CaZrSiGeO$_{7}$ (P1), -2.4% biaxial strain in the (001) plane, other dimensions held | DFT-r2SCAN | half-trace of the in-plane stress tensor (compression negative): -7.627 GPa
hexagonal-diamond germanium (P6$_{3}$/mmc), +1.5% biaxial strain in the (11-20) plane | MS-PBEl | half-trace of the in-plane stress tensor (compression negative): 2.350 GPa
L12-ordered Au$_{3}$Cu, +2% biaxial strain in the (111) plane | DFT-r2SCAN | half-trace of the in-plane stress tensor (compression negative): 2.890 GPa
fct CoPt, +1.5% biaxial strain in the (001) plane | DFT (LDA) | half-trace of the in-plane stress tensor (compression negative): 5.585 GPa
MnPt2Al (Cmmm), +1% biaxial strain in the (010) plane | DFT-PBEsol (remark: not the ground state) | half-trace of the in-plane stress tensor (compression negative): 2.236 GPa
AgCu$_{4}$CoSn$_{2}$ (Pmm2), -1% biaxial strain in the (010) plane | DFT-PBEsol | half-trace of the in-plane stress tensor (compression negative): -1.973 GPa
Li$_{14}$MnCuO$_{9}$ (P3), +2% biaxial strain in the (0001) plane | DFT-r2SCAN | half-trace of the in-plane stress tensor (compression negative): 2.724 GPa
Sc$_{2}$ZnSb$_{4}$ (P-4m2), -1.6% biaxial strain in the (001) plane | DFT-r2SCAN | half-trace of the in-plane stress tensor (compression negative): -2.186 GPa